{"formula": "orthorhombic RbNiVO₄", "sg": "Pnma, no. 62", "xc": "PBE+U", "lattice parameter along the a axis [Å]": 9.008, "lattice parameter b [Å]": 5.639, "c-axis length [Å]": 10.49}